Q: What does RPBE//rev-vdW-DF2 give for Co(CH₂CHCH₂)(CO)₃(a) → Co(CH₂CHCH₂)(CO)₂(a) + CO(a) on Si-terminated CoSi₂(111) with 5.4 adsorbed CH₃ per nm² (in-plane cell area 1.49 nm²) (remark: the surface itself rearranges; only an estimate, as no saddle converged; it binds differently on the clean surface)?
A: The energy of the transition state less that on the clean surface, both relative to the gas is 0.45 eV.

Q: What does optB88-vdW//rev-vdW-DF2 give for the reaction Ir(MeCp)(cod)* → Ir(cyclo[CCH2CH2CHCHCH2CH2CH])(MeCp)* + H* on Ir(211) precovered with 1.1 (MeCp) per nm² (1.82 nm² cell, cod: 1,5-cyclooctadiene) (remark: the same calculation in rev-vdW-DF2 missed its lab check on clean surfaces' barriers; it binds differently on the clean surface)?
A: The energy of the transition state less that on the clean surface, both relative to the gas is 0.51 eV.

Q: What does r²SCAN+rVV10//rev-vdW-DF2 give for the reaction N2H4* → 2 NH2* on Ru(10-15) precovered with 0.6 cymene per nm² (1.69 nm² cell, cymene: p-cymene) (remark: the same calculation in rev-vdW-DF2 missed its lab check on clean surfaces' barriers; the search may have missed a lower arrangement of the layer; the clean surface's cell may differ in width)?
A: The energy of the transition state less that on the clean surface, both relative to the gas is 0.37 eV.

Task: estimate the optB88-vdW//rev-vdW-DF2 result for fluorine-assisted abstraction NH₃* + F* → NH₂* + HF* on Rh(111) precovered with 11.9 F per nm² (in-plane cell area 1.01 nm²) (remark: the same calculation in rev-vdW-DF2 missed its lab check on clean surfaces' barriers; the barrier may be too high, as the path starts above the reactants' lowest state; the saddle has no imaginary mode on a rigid slab; it binds differently on the clean surface).
Answer: energy of the transition state less that on the clean surface, both relative to the gas 0.99 eV

Task: estimate the rev-vdW-DF2 result for the reaction CH2C(O)CHCCH* → CH2CCHCCH* + O* on Al/Ir-terminated IrAl(110) precovered with 11.7 Al per nm² (1.02 nm² cell) (remark: this method missed its lab check on clean surfaces' barriers).
Answer: energy of the transition state less that on the clean surface, both relative to the gas -0.91 eV

Task: estimate the RPBE//rev-vdW-DF2 result for the dissociation of adsorbed SiH₃CH₃ into adsorbed CH₃ and SiH₃ on Si-terminated NbSi₂(101̄2) with 16.9 preadsorbed Nb atoms per nm² (in-plane cell area 1.53 nm²) (remark: the surface itself rearranges; the layer rearranges into a lower form than its reference; the layer is metastable; the clean surface was searched harder than the layer; only an estimate, as no saddle converged).
Answer: energy of the transition state less that on the clean surface, both relative to the gas -2.19 eV

Q: What does rev-vdW-DF2 give for the reaction AlH(CH3)2* → AlH(CH3)* + CH3* on Al-terminated RuAl(100) precovered with 22.3 Ru per nm² (1.07 nm² cell) (remark: this method missed its lab check on clean surfaces' barriers; the layer has a lower arrangement that the search missed; the program warned about an electronic state; the layer is metastable; further bonds break past the saddle)?
A: The energy of the transition state less that on the clean surface, both relative to the gas is -2.85 eV.

Task: estimate the r²SCAN+rVV10//rev-vdW-DF2 result for the reaction Ni(tmeda)Cl2* → Ni(CH3N(CH2)CH2CH2N(CH3)CH3)Cl2* + H* on Ni/Si-terminated NiSi(111) precovered with 3.9 I per nm² (1.54 nm² cell, tmeda: tetramethylethylenediamine) (remark: the same calculation in rev-vdW-DF2 missed its lab check on clean surfaces' barriers; the barrier may be too high, as the path starts above the reactants' lowest state; the barrier may be too low, as DFT didn't follow the whole path; may be bound too weakly, as this method favours another spin; it binds differently on the clean surface).
Answer: energy of the transition state less that on the clean surface, both relative to the gas 1.14 eV

Q: What does RPBE//rev-vdW-DF2 give for the reaction H2* → 2 H* on Si-terminated TaSi2(10-12) precovered with 5.2 Cl per nm² (1.53 nm² cell) (remark: the clean surface's value is doubtful; it binds differently on the clean surface)?
A: The energy of the transition state less that on the clean surface, both relative to the gas is -0.48 eV.

Task: estimate the optB88-vdW//rev-vdW-DF2 result for the dissociation of adsorbed TiCl₄ into adsorbed TiCl₃ and Cl on the Si-terminated C54-TiSi₂(111) surface precovered with 8.8 CH₃/nm² (in-plane cell area 1.36 nm²) (remark: the same calculation in rev-vdW-DF2 missed its lab check on clean surfaces' barriers; the surface itself rearranges; may include a further rebuilding of the surface; it binds differently on the clean surface).
Answer: energy of the transition state less that on the clean surface, both relative to the gas 1.55 eV

Task: estimate the r²SCAN+rVV10//rev-vdW-DF2 result for the reaction Rh(CH2CHCH2)(CO)2* → Rh(CH2CHCH2)(CO)* + CO* on Si-terminated MnP-type RhSi(011) (axes b < a < c) precovered with 3.8 CH2CHCH2 per nm² (in-plane cell area 1.58 nm²) (remark: the same calculation in rev-vdW-DF2 missed its lab check on clean surfaces' barriers; the layer has a lower arrangement that the search missed; the layer rearranges into a higher form than its reference, and a lower one may exist; the clean surface's value is doubtful).
Answer: energy of the transition state less that on the clean surface, both relative to the gas 0.89 eV

Q: What does r²SCAN+rVV10//rev-vdW-DF2 give for the splitting of H₂* into 2 H* on Si-terminated tetragonal MoSi₂(112) with Cl precoverage of 8.1 per nm² (in-plane cell area 1.24 nm²) (remark: the same calculation in rev-vdW-DF2 missed its lab check on clean surfaces' barriers; the layer has a lower arrangement that the search missed; the surface itself rearranges; counts from the reactant's rearranged layer; may include a further rebuilding of the surface; DFT didn't follow the whole path; it binds differently on the clean surface)?
A: The energy of the transition state less that on the clean surface, both relative to the gas is 0.03 eV.